Computed values

rutile MgF2 (P42/mnm), Sc on Mg's site; DFT-HSE06; distance from the Sc atom to its nearest neighbour, F (charge +1) 2.00 Å; displacement of the Sc atom from the lattice site (charge +1) 0.00 Å; distance from the Sc atom to its nearest neighbour, F (charge 0) 2.08 Å; displacement of the Sc atom from the lattice site (charge 0) 0.00 Å